DFT results

A surface N atom (bonded to 3 Ti, and to Si of the adsorbate; 0.1 Å above the adsorbate-free surface's top heavy atom) beside the adsorbed product of the step N-H* + SiH2Cl2 → N-SiH2Cl* + HCl on NH-terminated TiN(111) (1 ML of NH on the sites of the next N layer) (surface concentration Γ = 1.08 nm⁻²) was studied in r2SCAN ΔSCF on r2SCAN+rVV10 geometries (remark: its lab check passed, but had no case like this; an idealized termination; the product may have lower forms), where its N 1s binding energy (referenced to the Fermi level, calibrated to one measured line) equals 396.59 eV, its N 1s relative binding energy (substrate line set to zero) equals -0.63 eV, its N 1s BE shift from the substrate line (initial-state part only) equals -1.09 eV and its final-state component of the N 1s CLS (referenced to the substrate line) equals 0.46 eV.